According to r2SCAN+rVV10, an I atom (bonded to 3 Ir of the surface; one of 2 alike) of reacted TiI4 (split into I2Ti (on Ir) and 2 × I (on Ir)) on bare Ir(111) (coverage 0.98 per nm²) (remark: other products may be lower) has a minimum I–Ir bond distance to the substrate of 2.72 Å, a length of the longest bond from iodine to surface iridium of 2.75 Å and a height relative to the topmost heavy atom of the surface before adsorption of 2.3 Å.